First-principles data

According to evGW@r2SCAN, C4H4Cl2 in P-1 (under 6 GPa) has a theoretical band gap of 4.6 eV.